DFT results

We ran r2SCAN+rVV10 on cubic TiMnRhSn (space group F-43m, no. 216) and found that its theoretical minimum direct band gap is 0.413 eV.
When tetragonal Ba2SrLa3Ca6 (space group I4mm, no. 107) (under biaxial strain of -1.5% in the (110) plane) is calculated with HISS, the near-Fermi-level density of states (DOS, window half-width ≈ 0.4 eV) is 1.164 states/eV per atom, the elastic strain energy is 1.449 meV per atom and the mean biaxial stress (tension positive) is -0.325 GPa.